Sc2AgGa (Fm-3m), neutral Sc vacancy, 32-atom cell, from the pure elements by r2SCAN+rVV10 → formation energy E_f 2.29 eV
Al5 Co2 Hf1 (I4/mmm), Au-for-Co substitution, 1 in 8 by r2SCAN → substitution energy E_sub 0.71 eV
Fe2 Mn5 Ni3 (P4/mmm) by r2SCAN (remark: doubtful: it relaxed to a cell whose proportions differ from the given one's by over 8%) → near-Fermi-level density of states (DOS, window half-width ≈ 0.2 eV) 0.452 states/eV per atom, spin polarisation of the electronic states near the Fermi level -43.96 %, G_VRH 79.56 GPa, Hill-averaged Young's modulus 200.7 GPa, C11 242.8 GPa, C12 89.21 GPa
Fe1 Pt5 (P-62m) by r2SCAN → volume per atom 15.0 A^3/atom
MAX-phase Ti2GaC, Br-for-C substitution, 1 in 8 by r2SCAN → near-Fermi-level density of states (DOS, window half-width ≈ 0.4 eV) 0.425 states/eV per atom
Ti3Pd5 (P4/mmm), Mn substituting for Ti (next to 9 Pd and 5 Ti), 1 in 12 by PBEsol → substitution energy E_sub 1.13 eV
O5 P1 Rh1 (C2/c), neutral O monovacancy (site 2 of 3), 28-atom cell, from the pure elements by vdW-DF-cx (remark: doubtful: it includes the strain energy of another functional's geometry) → formation energy E_f 2.03 eV
Ni6GaAl5 (Cmmm), (010) surface, 18.3 Å film by PBEsol → near-Fermi-level density of states (DOS, window half-width ≈ 0.2 eV) 0.456 states/eV per atom
Ba2 Fe1 O6 Ta1 (P4/mmm), neutral O monovacancy (next to 1 Fe and 1 Ta), 30-atom cell, from the pure elements by PBEsol (remark: not the ground state) → formation energy E_f 4.25 eV
Hg1 O1 (C2/c), Cu-for-Hg substitution, 1 in 18 by r2SCAN+D4 → total magnetic moment per cell 1 μ_B, maximum local spin moment 0.622 μ_B
Ir1 P1 Ti1 (Pnma), neutral Ti-on-Ir antisite, 24-atom cell by HSEsol → near-Fermi-level density of states (DOS, window half-width ≈ 0.4 eV) 0.335 states/eV per atom
alpha-VIr (Cmmm), (100) surface, 8.6 Å film by r2SCAN → WF 4.66 eV
Fe11BrO16 (Pmm2) by rMS-RPBEl → near-Fermi-level density of states (DOS, window half-width ≈ 0.4 eV) 0.491 states/eV per atom, spin polarisation of the electronic states near the Fermi level -53.21 %, maximum local spin moment 4.110 μ_B
Ag1 La2 Sc1(110) surface (P4mm), 5.0 Å film by PBEsol → WF 3.07 eV
Ge1 Si1 Ti2 V2 (P4mm), neutral Ge-on-Ti antisite (next to 4 Ge and 1 Si), 24-atom cell, from the pure elements by HSE06 (remark: doubtful: it includes the strain energy of another functional's geometry) → formation energy E_f 3.76 eV
LaH2Cl (R-3m) by PBEsol+D3 (remark: doubtful: it includes the strain energy of another functional's geometry) → formation enthalpy -1.40 eV atom⁻¹